r²SCAN+rVV10 with HSE06 band edges predicts that Fm-3m Cu(110) on Fm-3m SrS(100), fit 2 (remark: this method failed a lab check: a barrier's change between two metals on one substrate) has an electron barrier of 0.779 eV and a hole barrier of 2.64 eV. r²SCAN+rVV10 with HSE06 band edges predicts that WC(10-11)/GeSe(100) (remark: this method failed a lab check: a barrier's change between two metals on one substrate) has an electron barrier of 0.193 eV and a hole barrier of 1.14 eV. r²SCAN with hybrid band edges predicts that amorphous Hf0.9Mg0.1O1.9 on 4H-SiC (remark: a learned potential made the glass; this method failed a lab check: barrier for electrons) has an electron barrier of 0.747 eV. r²SCAN+rVV10 with HSE06 band edges gives NbAs(101)/4H SiC(10-10) (remark: this method failed a lab check: a barrier's change between two metals on one substrate) an electron barrier of 1.36 eV and a hole barrier of 1.78 eV. r²SCAN+rVV10 with HSE06 band edges predicts that the interface between Rh(111) and Y<sub>2</sub>SiO<sub>5</sub>(−111) has an electron barrier of 3.19 eV. r²SCAN+rVV10 with HSE06 band edges gives TiN(001) on CeO2(110) (fluorite structure) an electron barrier of 0.658 eV. r²SCAN+rVV10 with HSE06 band edges gives Pm-3m LaPb3(100) on Fd-3m C(100) (remark: this method failed a lab check: a barrier's change between two metals on one substrate) an electron barrier of 4.48 eV and a hole barrier of 0.829 eV. r²SCAN with HSE06 band edges gives ErSi in contact with Ga<sub>2</sub>AsP(001) (remark: this method failed a lab check: a barrier's change between two contacts on one III–V crystal; this method failed a lab check: a barrier's change between two nitrides or other such compounds on Si or Ge; 4f levels left out) an electron barrier of 0.652 eV and a hole barrier of 1.16 eV. r²SCAN+rVV10 with HSE06 band edges predicts that Li(110)/NiPS<sub>3</sub>(001) (remark: this method failed a lab check: a barrier's change between two metals on one substrate) has an electron barrier of 0.983 eV and a hole barrier of 2.01 eV. r²SCAN+rVV10 with HSE06 band edges predicts that Al(100)/CuAlTe<sub>2</sub>(001), coincidence cell 3 (remark: this method failed a lab check: a barrier's change between two metals on one substrate) has an electron barrier of 1.50 eV and a hole barrier of 0.607 eV. r²SCAN+rVV10 with HSE06 band edges gives 1L GeSe supported on Cd(0001) (remark: this method failed a lab check: a barrier's change between two contacts, against spectra) an electron barrier of 0.662 eV and a hole barrier of 1.21 eV. r²SCAN with hybrid band edges predicts that amorphous Zr0.9Ge0.1O2 on GaN (remark: a learned potential made the glass; this method failed a lab check: barrier for electrons) has an electron barrier of 1.35 eV.